Within r2SCAN+rVV10, the reaction SiH3(g) + Cl* → SiH3Cl(g) (abstraction by a radical) at a surface Si atom on Si(110) surface covered with adsorbed chlorine (lateral cell area of 1.25 nm²) (remark: not checked against measurements; includes the strain of a crowded layer) is found to have a ΔE_ads before reaction (negative if bound) of -0.16 eV, a net reaction energy including product desorption, from separated reactants to separated products of -1.04 eV, a reaction energy ΔE, separated reactants → adsorbed products (before desorption) of -1.34 eV and an E_des (product) of 0.30 eV.

Within rev-vdW-DF2//r2SCAN+rVV10, the etch step (*CH2)(*O)2SiF + H(g) → (*O)2SiF• + *CH3 (H• breaking the Si-C back bond, from the C side; CH2 in place of one of the site's O neighbours) on α-cristobalite SiO2(101) with 4.9 Q3 silanols per nm² (A = 1.63 nm² per surface cell) (remark: not checked against measurements) is found to have an adsorption energy of the reactant in the initial state, negative when bound of -0.06 eV.